We ran PBE+D3(BJ) on 1T-TiTe₂ (4 GPa) and found that its density of states N(E) averaged over approximately E_F ± 0.2 eV is 0.468 states/eV per atom, its average Fermi velocity is 4.927 10⁵ m/s, its ħω_p (directional average) is 3.856 eV, its bare in-plane plasma frequency ω_p,ab is 4.384 eV, its ħω_p,c is 2.483 eV and its (ρλ)_avg over directions is 17.93 10⁻¹⁶ Ω m².
When Ge₂Si (I4̄m2, No. 119) is calculated with Tersoff (force field) (remark: without LO-TO splitting), the highest Γ-point phonon frequency is 441 cm-1.